DFT results

| Formula | Symmetry | Case | Theory | Formation energy E_f [eV] |
|---|---|---|---|---|
| Au1 Ga1 Pt6 | #123 | neutral V_{Pt} defect (next to 4 Au and 8 Pt), 32-atom cell, from the pure elements | r2SCAN | 1.03 |